Task: estimate the r2SCAN result for In2BPBi2 (space group I-4m2).
Answer: volume 28.0 Å³ per atom